| formula | method | remark | adsorption energy from the free atom, once it has entered or rearranged the surface [eV] |
|---|---|---|---|
| Al/Al(111), single adatom at an A-type step with alternating Al and Zn edge atoms | r²SCAN+rVV10 | this method missed its lab check on metal adatoms; the added element's arrangement is assumed; one such structure, met by chance | -3.792 |